First-principles data

| formula | system | functional | remark | result |
|---|---|---|---|---|
| amorphous Ga-Zn oxide (Ga:Zn = 2:1) | Ga atom (neighbours O at 1.81, 1.86 and 1.86 Å; H at 1.69 Å; nearest metal Ga at 3.01 Å; 1.69 Å from the defect) at an O vacancy holding one H (charge +1; as H on metal; the missing O was bonded to 3 Ga; nearest metals Ga at 1.8 Å, Ga at 1.9 Å, Ga at 2.8 Å, Ga at 3.5 Å and Ga at 3.7 Å) | LAK on r2SCAN geometries | such values missed their lab check; a learned potential made the glass; includes a lasting rearrangement of the glass | C_Q (e²qQ/h) of ⁷¹Ga -13.3 MHz; η (EFG) 0.24 |
| amorphous gallium-zinc oxide (5:1 Ga:Zn) | Ga atom (with a share of the trapped electrons; neighbours O at 1.95, 1.96, 2.00 and 2.05 Å; nearest metal Ga at 2.46 Å; 1.81 Å from the defect) at an O vacancy (charge 0; the missing O was bonded to 3 Ga and 1 Zn; nearest metals Ga at 1.6 Å, Ga at 1.8 Å, Ga at 2.1 Å, Zn at 2.7 Å and Ga at 3.5 Å) | HSE06 on r2SCAN geometries | such values missed their lab check; a learned potential made the glass | C_Q (e²qQ/h) of ⁷¹Ga 16.9 MHz; η (EFG) 0.46 |
| amorphous indium-gallium oxide (1:5 In:Ga) | Ga atom (bonded to 5 O; 3.13 Å from the defect) at an O vacancy holding two H (charge +2; as one H on metal and a hydroxyl; the missing O was bonded to 1 In and 2 Ga; nearest metals Ga at 1.8 Å, Ga at 1.9 Å, In at 2.3 Å, Ga at 3.1 Å and Ga at 3.3 Å) | HSE06 on r2SCAN geometries | such values missed their lab check; a learned potential made the glass; the sign means little, as η is near 1 | C_Q (e²qQ/h) of ⁷¹Ga 10.3 MHz |
| amorphous In-Ga-Zn oxide (In:Ga:Zn = 1:4:1) | Ga atom (bonded to 5 O; 3.61 Å from the defect) at interstitial H (charge -1; as H on metal; nearest metals Ga at 1.5 Å, Ga at 2.6 Å, Ga at 2.6 Å, In at 2.9 Å and Zn at 3.2 Å) | HSE06 on r2SCAN geometries | such values missed their lab check; a learned potential made the glass; usually not the lowest form at this charge; includes a lasting rearrangement of the glass | C_Q (e²qQ/h) of ⁷¹Ga 16.0 MHz |
| amorphous indium gallium zinc oxide with an atomic ratio of In:Ga:Zn = 2:1:3 | Ga atom (bonded to 5 O; 3.69 Å from the defect) at interstitial H (charge +1; as a hydroxyl; nearest metals Zn at 2.4 Å, Zn at 2.5 Å, In at 2.5 Å, Ga at 2.7 Å and In at 2.7 Å) | LAK on r2SCAN geometries | such values missed their lab check; a learned potential made the glass; includes a lasting rearrangement of the glass | C_Q (e²qQ/h) of ⁷¹Ga -12.7 MHz |
| amorphous indium-gallium oxide (1:2 In:Ga) | Ga atom (bonded to 5 O; to 4 O without the defect; 2.43 Å from the defect) at interstitial H (charge +1; as a hydroxyl; nearest metals Ga at 2.3 Å, Ga at 2.4 Å, In at 2.5 Å, Ga at 3.0 Å and In at 3.0 Å) | LAK on r2SCAN geometries | such values missed their lab check; a learned potential made the glass | C_Q (e²qQ/h) of ⁷¹Ga -16.4 MHz |
| amorphous indium gallium zinc oxide with an atomic ratio of In:Ga:Zn = 1:2:1 | Ga atom (bonded to 4 O at 1.82 to 1.88 Å) (the higher in coupling of 2 such), quenched structure 7, no defects | HSE06 on r2SCAN geometries | such values missed their lab check; a learned potential made the glass | C_Q (e²qQ/h) of ⁷¹Ga 19.2 MHz |
| amorphous indium gallium zinc oxide with an atomic ratio of In:Ga:Zn = 2:3:1 | Ga atom (neighbours O at 1.82, 1.83, 1.85 and 1.93 Å; nearest metal In at 3.03 Å; 2.91 Å from the defect) at interstitial H (charge +1; as a hydroxyl; nearest metals Ga at 2.4 Å, Ga at 2.5 Å, Ga at 2.9 Å, Ga at 2.9 Å and In at 3.4 Å) | HSE06 on r2SCAN geometries | such values missed their lab check; a learned potential made the glass | C_Q (e²qQ/h) of ⁷¹Ga 20.0 MHz; η (EFG) 0.19 |
| amorphous In-Ga oxide (In:Ga = 1:1) | Ga atom (bonded to 4 O; 3.67 Å from the defect) at interstitial H (charge -1; as a hydroxyl; nearest metals Ga at 2.6 Å, In at 2.7 Å, In at 2.9 Å, In at 2.9 Å and Ga at 2.9 Å) | DFT (r2SCAN) | such values missed their lab check; a learned potential made the glass; metals trap two of the electrons, and in HSE06 such forms are almost never as stable as charge +1 | C_Q (e²qQ/h) of ⁷¹Ga 12.9 MHz; η (EFG) 0.88 |
| amorphous indium gallium zinc oxide with an atomic ratio of In:Ga:Zn = 3:2:1 | Ga atom (bonded to 5 O; 3.19 Å from the defect) at interstitial H (charge -1; as a hydroxyl; nearest metals Ga at 2.4 Å, In at 2.8 Å, In at 3.0 Å, In at 3.2 Å and Ga at 3.2 Å) | DFT (r2SCAN) | such values missed their lab check; a learned potential made the glass; it may ionize in a larger cell; metals trap two of the electrons, and in HSE06 such forms are almost never as stable as charge +1; includes a lasting rearrangement of the glass; the sign means little, as η is near 1 | C_Q (e²qQ/h) of ⁷¹Ga -23.4 MHz; η (EFG) 1 |
| amorphous In-Ga-Zn oxide (In:Ga:Zn = 1:3:2) | Ga atom (bonded to 4 O; 3.47 Å from the defect) at interstitial H (charge +1; as a hydroxyl; nearest metals Ga at 2.5 Å, Ga at 2.5 Å, Ga at 3.3 Å, Zn at 3.4 Å and Ga at 3.5 Å) | LAK on r2SCAN geometries | such values missed their lab check; a learned potential made the glass | C_Q (e²qQ/h) of ⁷¹Ga 23.2 MHz |
| amorphous Ga2O3 | Ga atom (bonded to 5 O; to 6 O without the defect; 3.03 Å from the defect) at interstitial H (charge -1; as a hydroxyl; nearest metals Ga at 2.4 Å, Ga at 2.5 Å, Ga at 2.6 Å, Ga at 2.6 Å and Ga at 2.9 Å) | LAK on r2SCAN geometries | such values missed their lab check; a learned potential made the glass; metals trap two of the electrons; includes a lasting rearrangement of the glass | C_Q (e²qQ/h) of ⁷¹Ga 21.3 MHz |